{"compound": "La₇YSe₁₂", "space_group": "C2", "method": "PET-OMAD-S (machine-learned potential)", "average volume per atom [Å³ per atom]": 34}